Relaxed structures from a DFT study of interstitial Na at the C core of the 90° Shockley partial in SiC (F-43m)

They can include metastable forms and reference structures, such as a clean host or a free molecule. Learned potentials proposed many of the starting structures, and made any amorphous part.

The defect in the dipole's cell (C288NaSi288, net moment 1 μB), relaxed in r2SCAN:
577
Lattice="15.0888 -15.1411 0.0158 16.9147 15.1411 -0.0209 0 0 12.3218" pbc="T T T"
C 15.719 -12.929 0.015
Si 17.466 -12.287 0.014
C 12.061 -10.415 0.013
Si 13.843 -9.779 0.011
C 8.441 -7.88 0.015
C 13.822 -7.884 0.007
Si 22.677 -4.804 0.013
Si 6.601 -4.696 0.011
C 22.698 -2.942 0.01
C 27.84 -2.903 0.017
C 6.527 -2.805 0.008
Si 2.883 -2.198 0.015
C 2.634 -0.31 0.036
C 14.279 -0.314 -0.003
Si 0.835 0.319 0.008
Si 6.058 0.36 0.018
C 27.28 2.17 -0.005
Si 23.52 2.773 0.013
Si 29.06 2.826 -0.004
Si 12.82 2.902 -0.005
C 18.149 4.731 -0.006
C 23.542 4.693 0.009
C 12.865 4.768 0.001
Si 25.348 5.338 -0.007
Si 14.627 5.381 -0.002
Si 19.946 5.351 -0.004
C 9.34 7.247 -0.008
C 19.966 7.25 -0.001
C 14.636 7.258 0.003
Si 11.101 7.865 0.015
Si 16.4 7.888 -0.002
Si 21.754 7.886 0.003
C 11.076 9.731 0.041
C 16.367 9.774 -0.002
C 21.732 9.787 -0.003
Si 12.823 10.371 0.008
Si 18.131 10.407 -0.005
C 18.04 12.295 -0.01
Si 14.471 12.917 -0.008
Si 24.448 -2.321 0.124
Si 10.909 0.504 0.135
C 24.589 -0.51 0.316
Si 8.813 0.507 1.166
C 9.407 -2.734 1.448
C 20.035 -10.367 1.529
Si 16.511 -9.773 1.548
C 11.132 -7.882 1.547
C 16.488 -7.888 1.544
C 21.778 -7.88 1.533
Si 12.931 -7.251 1.547
Si 18.257 -7.257 1.541
Si 23.549 -7.285 1.545
C 12.961 -5.352 1.546
C 18.277 -5.378 1.539
C 7.549 -5.3 1.548
Si 20.048 -4.768 1.538
Si 9.365 -4.662 1.508
Si 14.764 -4.73 1.543
C 20.106 -2.888 1.532
C 14.865 -2.838 1.543
Si 21.869 -2.309 1.537
Si 11.331 -2.152 1.524
Si 16.678 -2.208 1.533
C 27.016 -0.464 1.548
C 21.975 -0.418 1.484
C 16.911 -0.321 1.519
Si 18.731 0.304 1.488
Si 30.227 0.306 1.518
C 3.268 2.227 1.537
C 13.642 2.221 1.536
C 18.946 2.193 1.518
C 8.449 2.321 1.465
Si 20.778 2.797 1.516
Si 26.33 2.783 1.511
Si 4.988 2.904 1.517
Si 15.418 2.85 1.534
Si 10.199 2.951 1.521
C 15.492 4.737 1.537
C 20.842 4.703 1.533
C 26.252 4.686 1.537
C 10.22 4.799 1.534
Si 6.7 5.404 1.505
Si 11.988 5.388 1.539
Si 17.271 5.367 1.534
C 22.665 7.25 1.546
C 17.29 7.258 1.538
Si 13.747 7.88 1.544
Si 19.07 7.889 1.538
C 13.716 9.755 1.548
C 19.044 9.785 1.537
Si 15.467 10.395 1.538
Si 20.823 10.429 1.536
C 15.384 12.28 1.531
Si 17.124 12.927 1.529
C 16.928 14.819 1.524
C 13.069 -12.939 1.556
Si 14.829 -12.297 1.556
C 14.745 -10.407 1.551
Si 11.148 -9.793 1.553
Si 7.542 -7.232 1.558
C 23.543 -5.435 1.55
Si 25.289 -4.794 1.613
C 3.831 -2.815 1.559
Si 26.991 -2.275 1.583
Si 5.615 -2.146 1.57
C 5.347 -0.258 1.616
C 11.748 -0.3 1.585
Si 23.657 0.224 1.631
Si 3.494 0.342 1.568
Si 13.489 0.329 1.553
C 24.311 2.13 1.592
Si 22.649 5.327 1.555
C 11.988 7.252 1.55
C 25.256 -2.926 1.686
Na 25.531 0.734 2.819
C 9.089 -0.278 2.891
Si 8.599 -2.105 3.021
Si 21.266 0.258 3.037
Si 7.581 2.95 3.014
C 7.582 4.804 3.04
C 15.727 -12.928 3.098
Si 17.475 -12.287 3.097
C 12.068 -10.409 3.093
C 17.401 -10.403 3.088
Si 13.848 -9.775 3.09
Si 19.154 -9.761 3.08
C 8.44 -7.887 3.096
C 13.826 -7.883 3.086
C 19.131 -7.89 3.08
Si 15.608 -7.255 3.084
Si 20.895 -7.275 3.075
Si 10.236 -7.231 3.085
C 15.637 -5.367 3.082
C 20.897 -5.418 3.078
C 10.253 -5.304 3.071
Si 22.664 -4.843 3.082
Si 12.076 -4.704 3.085
Si 17.42 -4.739 3.079
Si 6.652 -4.639 3.094
C 22.657 -3.017 3.075
C 17.512 -2.853 3.076
C 27.873 -2.906 3.121
C 12.156 -2.806 3.094
C 6.648 -2.672 3.093
Si 2.877 -2.2 3.094
Si 14.011 -2.191 3.086
Si 19.296 -2.233 3.074
C 29.488 -0.353 3.103
C 2.644 -0.309 3.094
C 14.28 -0.308 3.107
C 19.488 -0.343 3.061
Si 27.742 0.228 3.079
Si 0.85 0.32 3.085
Si 10.859 0.348 3.087
Si 16.084 0.322 3.079
C 21.631 2.146 3.085
C 11.012 2.239 3.056
C 16.275 2.21 3.071
C 27.308 2.172 3.079
C 5.827 2.352 3.07
Si 18.075 2.839 3.064
Si 29.074 2.839 3.074
Si 12.785 2.858 3.071
C 12.844 4.739 3.077
C 18.155 4.733 3.071
C 23.542 4.677 3.12
Si 25.351 5.327 3.089
Si 9.344 5.405 3.069
Si 14.616 5.366 3.076
Si 19.952 5.355 3.074
C 14.629 7.247 3.081
C 9.34 7.259 3.076
C 19.976 7.261 3.076
Si 11.106 7.863 3.092
Si 16.396 7.882 3.079
Si 21.769 7.903 3.082
C 11.09 9.722 3.116
C 16.364 9.769 3.079
C 21.763 9.826 3.076
Si 12.836 10.366 3.099
Si 18.128 10.405 3.077
C 18.037 12.294 3.073
Si 14.508 12.893 3.083
Si 24.336 -2.323 3.249
Si 6.02 0.502 3.217
Si 23.496 2.754 3.157
C 23.783 -0.512 3.757
Si 8.11 0.512 4.251
C 22.267 -0.51 4.402
C 8.44 2.322 4.548
C 13.068 -12.935 4.645
Si 14.831 -12.295 4.641
C 14.745 -10.405 4.633
C 20.034 -10.363 4.63
Si 11.158 -9.777 4.633
Si 16.512 -9.772 4.629
C 11.14 -7.872 4.624
C 16.489 -7.887 4.625
C 21.779 -7.878 4.616
Si 18.258 -7.256 4.62
Si 23.548 -7.279 4.631
Si 7.541 -7.234 4.636
Si 12.935 -7.247 4.625
C 12.966 -5.352 4.621
C 18.28 -5.378 4.619
C 23.544 -5.423 4.635
C 7.548 -5.304 4.633
Si 20.053 -4.771 4.616
Si 9.361 -4.664 4.623
Si 14.767 -4.73 4.621
C 20.118 -2.899 4.613
C 3.814 -2.834 4.629
C 14.87 -2.842 4.621
C 9.399 -2.736 4.618
Si 21.887 -2.337 4.602
Si 26.976 -2.273 4.641
Si 11.288 -2.154 4.649
Si 16.678 -2.207 4.617
Si 5.58 -2.147 4.631
C 26.78 -0.371 4.581
C 16.907 -0.321 4.618
Si 13.424 0.341 4.643
Si 18.701 0.313 4.602
Si 30.258 0.314 4.643
C 3.262 2.228 4.628
C 13.629 2.223 4.615
C 18.932 2.203 4.61
Si 15.415 2.848 4.611
Si 20.758 2.819 4.612
Si 4.985 2.91 4.622
Si 10.194 2.905 4.594
C 15.489 4.736 4.616
C 20.834 4.718 4.618
C 26.286 4.712 4.623
C 10.216 4.771 4.604
Si 22.642 5.34 4.641
Si 6.702 5.402 4.591
Si 11.982 5.377 4.619
Si 17.27 5.365 4.613
C 11.986 7.244 4.629
C 17.288 7.254 4.618
C 22.662 7.257 4.626
Si 13.749 7.869 4.625
Si 19.069 7.884 4.617
C 13.722 9.74 4.632
C 19.04 9.777 4.616
Si 15.472 10.389 4.626
Si 20.817 10.42 4.615
C 15.395 12.274 4.627
Si 17.134 12.926 4.621
C 16.959 14.821 4.625
Si 25.301 -4.814 4.672
C 25.278 -2.958 4.723
C 5.174 -0.285 4.685
C 11.566 -0.269 4.691
Si 3.433 0.333 4.655
C 24.575 2.127 4.725
Si 26.372 2.814 4.655
Si 24.958 0.22 5.055
C 7.83 -0.285 5.959
Si 21.475 0.257 6.028
Si 19.318 -2.224 6.144
Si 8.32 -2.139 6.093
C 19.602 -0.34 6.091
Si 16.07 0.323 6.148
Si 27.588 0.258 6.124
C 21.68 2.156 6.12
C 5.879 2.256 6.146
C 11.068 2.348 6.149
Si 18.067 2.844 6.148
Si 7.591 2.936 6.101
C 7.581 4.791 6.125
Si 9.345 5.39 6.143
C 15.726 -12.926 6.185
Si 17.471 -12.284 6.18
C 12.06 -10.414 6.175
C 17.401 -10.397 6.17
Si 13.843 -9.777 6.174
Si 19.153 -9.742 6.162
C 8.441 -7.883 6.176
C 13.823 -7.883 6.168
C 19.137 -7.87 6.161
Si 15.607 -7.255 6.166
Si 20.906 -7.255 6.157
Si 10.239 -7.241 6.165
C 15.638 -5.364 6.163
C 20.923 -5.383 6.16
C 10.268 -5.329 6.151
Si 22.697 -4.79 6.174
Si 6.601 -4.696 6.172
Si 12.084 -4.716 6.161
Si 17.424 -4.736 6.159
C 22.747 -2.905 6.172
C 27.853 -2.916 6.181
C 6.528 -2.805 6.169
C 12.185 -2.824 6.159
C 17.522 -2.847 6.155
Si 2.888 -2.198 6.182
Si 14.02 -2.197 6.16
C 2.646 -0.31 6.21
C 14.276 -0.313 6.16
C 29.388 -0.341 6.156
Si 0.853 0.321 6.195
Si 6.059 0.361 6.18
C 16.266 2.212 6.153
C 27.284 2.156 6.183
Si 23.54 2.757 6.206
Si 29.062 2.83 6.17
Si 12.819 2.902 6.155
C 18.148 4.734 6.155
C 23.547 4.681 6.177
C 12.864 4.769 6.16
Si 25.351 5.331 6.165
Si 14.627 5.38 6.159
Si 19.945 5.354 6.158
C 9.34 7.244 6.151
C 14.636 7.256 6.165
C 19.965 7.252 6.16
Si 11.104 7.857 6.173
Si 16.401 7.885 6.161
Si 21.754 7.887 6.164
C 11.081 9.719 6.199
C 16.369 9.77 6.165
C 21.732 9.788 6.157
Si 12.831 10.355 6.169
Si 18.133 10.405 6.16
C 18.045 12.293 6.161
Si 14.483 12.902 6.16
Si 24.52 -2.342 6.324
Si 10.908 0.504 6.295
C 25.062 -0.519 6.802
Si 8.812 0.507 7.327
C 26.594 -0.498 7.513
C 9.407 -2.734 7.609
C 22.14 -0.385 7.614
Si 18.737 0.31 7.648
C 8.449 2.32 7.626
C 13.065 -12.937 7.722
Si 14.826 -12.296 7.721
C 14.743 -10.406 7.713
C 20.035 -10.367 7.691
Si 11.133 -9.805 7.715
Si 16.51 -9.772 7.71
C 11.128 -7.888 7.708
C 16.49 -7.885 7.705
C 21.776 -7.883 7.694
Si 12.928 -7.254 7.709
Si 18.26 -7.252 7.702
Si 23.546 -7.295 7.705
Si 7.543 -7.231 7.718
C 12.96 -5.353 7.707
C 18.286 -5.371 7.699
C 23.54 -5.449 7.711
C 7.549 -5.299 7.708
Si 20.06 -4.756 7.699
Si 9.364 -4.662 7.669
Si 14.765 -4.73 7.704
C 20.135 -2.872 7.689
C 3.834 -2.816 7.723
C 14.866 -2.837 7.704
Si 21.909 -2.277 7.697
Si 26.967 -2.336 7.729
Si 11.33 -2.151 7.685
Si 16.681 -2.205 7.693
Si 5.617 -2.146 7.733
C 11.746 -0.3 7.746
C 16.915 -0.319 7.68
Si 3.503 0.343 7.736
Si 13.486 0.33 7.715
Si 30.19 0.309 7.701
C 3.272 2.228 7.701
C 13.64 2.222 7.697
C 18.949 2.199 7.678
Si 26.272 2.724 7.716
Si 20.785 2.803 7.679
Si 4.99 2.904 7.679
Si 10.199 2.949 7.682
Si 15.416 2.852 7.695
C 15.491 4.738 7.699
C 20.842 4.708 7.694
C 26.244 4.664 7.699
C 10.219 4.797 7.694
Si 22.649 5.33 7.717
Si 6.7 5.402 7.666
Si 11.988 5.385 7.7
Si 17.27 5.368 7.697
C 11.987 7.247 7.712
C 17.29 7.258 7.701
C 22.665 7.252 7.704
Si 13.747 7.875 7.707
Si 19.07 7.889 7.7
C 13.714 9.752 7.714
C 19.045 9.784 7.701
Si 15.465 10.393 7.705
Si 20.824 10.429 7.698
C 15.377 12.279 7.701
Si 17.118 12.927 7.698
C 16.905 14.82 7.696
Si 25.291 -4.845 7.779
C 5.353 -0.258 7.779
C 24.375 2.106 7.792
C 25.263 -3.005 7.865
Si 23.882 0.232 8.007
C 9.088 -0.278 9.052
C 17.399 -10.403 9.249
Si 19.153 -9.762 9.241
C 13.822 -7.888 9.247
C 19.13 -7.89 9.24
Si 15.606 -7.258 9.244
Si 20.893 -7.277 9.236
Si 10.235 -7.232 9.245
C 15.638 -5.368 9.241
C 20.896 -5.42 9.238
C 10.253 -5.304 9.231
Si 22.663 -4.851 9.242
Si 12.075 -4.704 9.246
Si 17.423 -4.738 9.238
C 22.663 -3.027 9.231
C 17.519 -2.85 9.232
Si 14.011 -2.191 9.246
Si 19.308 -2.227 9.226
Si 8.599 -2.105 9.182
C 19.522 -0.338 9.201
C 29.287 -0.337 9.196
Si 0.841 0.321 9.243
Si 10.858 0.348 9.249
Si 16.083 0.324 9.237
Si 21.317 0.261 9.151
Si 27.407 0.261 9.167
C 11.012 2.239 9.217
C 16.274 2.212 9.231
C 21.648 2.152 9.238
C 27.248 2.162 9.229
C 5.828 2.351 9.231
Si 18.075 2.841 9.223
Si 29.04 2.817 9.23
Si 7.581 2.948 9.175
Si 12.785 2.858 9.232
C 12.843 4.739 9.24
C 18.154 4.734 9.232
C 7.582 4.801 9.201
Si 25.35 5.329 9.243
Si 9.343 5.401 9.23
Si 14.615 5.366 9.239
Si 19.952 5.357 9.234
C 14.628 7.247 9.245
C 9.338 7.252 9.238
C 19.976 7.262 9.237
Si 16.395 7.882 9.242
Si 21.769 7.905 9.241
C 16.362 9.769 9.243
C 21.764 9.827 9.237
Si 18.127 10.404 9.239
C 18.034 12.292 9.234
Si 14.465 12.915 9.234
C 15.727 -12.928 9.258
Si 17.474 -12.287 9.258
C 12.053 -10.423 9.252
Si 13.837 -9.783 9.251
C 8.44 -7.884 9.255
Si 6.652 -4.639 9.255
C 27.843 -2.898 9.28
C 12.156 -2.806 9.254
C 6.65 -2.672 9.255
Si 2.875 -2.2 9.256
C 2.64 -0.309 9.254
C 14.279 -0.307 9.266
Si 23.525 2.764 9.32
C 23.54 4.686 9.274
Si 11.106 7.849 9.259
C 11.088 9.7 9.286
Si 12.824 10.363 9.261
Si 24.344 -2.348 9.401
Si 6.024 0.501 9.38
C 23.818 -0.509 9.797
Si 8.111 0.512 10.414
C 22.274 -0.518 10.528
Si 18.708 0.312 10.743
Si 30.174 0.309 10.746
C 8.441 2.322 10.71
C 13.051 -12.937 10.788
Si 14.819 -12.301 10.794
C 14.739 -10.41 10.792
C 20.032 -10.365 10.79
Si 11.151 -9.782 10.792
Si 16.507 -9.776 10.789
C 11.139 -7.874 10.784
C 16.486 -7.89 10.785
C 21.776 -7.883 10.777
Si 18.255 -7.259 10.78
Si 23.545 -7.284 10.792
Si 7.541 -7.231 10.795
Si 12.934 -7.249 10.786
C 12.966 -5.354 10.781
C 18.277 -5.38 10.779
C 23.535 -5.432 10.797
C 7.548 -5.302 10.794
Si 20.049 -4.774 10.776
Si 25.291 -4.82 10.836
Si 9.362 -4.664 10.783
Si 14.767 -4.731 10.781
C 20.114 -2.899 10.768
C 3.814 -2.835 10.788
C 14.871 -2.843 10.779
C 9.4 -2.736 10.779
Si 21.887 -2.345 10.753
Si 26.94 -2.261 10.814
Si 11.288 -2.153 10.809
Si 16.68 -2.207 10.772
Si 5.58 -2.147 10.791
C 26.718 -0.368 10.755
C 5.174 -0.285 10.844
C 16.912 -0.321 10.769
Si 3.432 0.333 10.812
Si 13.424 0.341 10.803
C 3.262 2.227 10.787
C 13.629 2.223 10.777
C 18.933 2.202 10.764
Si 15.415 2.848 10.771
Si 20.759 2.815 10.761
Si 26.337 2.807 10.789
Si 4.984 2.909 10.782
Si 10.194 2.905 10.756
C 15.489 4.735 10.777
C 20.834 4.717 10.777
C 26.279 4.713 10.78
C 10.216 4.77 10.766
Si 22.64 5.347 10.794
Si 6.7 5.399 10.751
Si 11.982 5.376 10.783
Si 17.271 5.364 10.774
C 11.985 7.242 10.797
C 17.289 7.254 10.779
C 22.661 7.262 10.785
Si 13.746 7.873 10.787
Si 19.069 7.884 10.778
C 13.716 9.747 10.793
C 19.04 9.777 10.777
Si 15.463 10.398 10.782
Si 20.817 10.419 10.776
C 15.375 12.286 10.775
Si 17.117 12.93 10.771
C 16.911 14.823 10.752
C 25.254 -2.97 10.882
C 11.566 -0.268 10.853
C 24.547 2.157 10.86
Si 24.921 0.264 11.035
C 7.83 -0.285 12.121
C 19.581 -0.345 12.239
Si 21.445 0.244 12.164
C 17.398 -10.4 12.33
Si 19.149 -9.746 12.322
C 19.132 -7.876 12.321
Si 15.606 -7.256 12.326
Si 20.899 -7.263 12.318
Si 10.24 -7.239 12.324
C 15.635 -5.366 12.324
C 20.908 -5.397 12.321
C 10.268 -5.329 12.311
Si 12.085 -4.715 12.321
Si 17.42 -4.739 12.319
C 17.516 -2.85 12.314
C 12.186 -2.824 12.319
Si 14.021 -2.198 12.319
Si 19.309 -2.23 12.299
Si 8.32 -2.139 12.254
C 29.395 -0.329 12.292
Si 16.075 0.321 12.304
Si 27.565 0.26 12.311
C 21.668 2.147 12.275
C 16.268 2.21 12.312
C 5.879 2.255 12.306
C 11.069 2.349 12.311
Si 18.069 2.84 12.305
Si 7.591 2.936 12.262
C 7.581 4.792 12.286
Si 9.345 5.392 12.305
